First-principles data

- hydroxylated MgO(111) surface with 13.1 bridging OH groups per nm², surface Mg atom (bonded to 6 O; 1.1 Å below the surface's top heavy atom; one of 12 alike): HSE06 ΔSCF on r²SCAN+rVV10 geometries core-level Mg 2p3/2 binding-energy shift (relative to the substrate's own line) 0.15 eV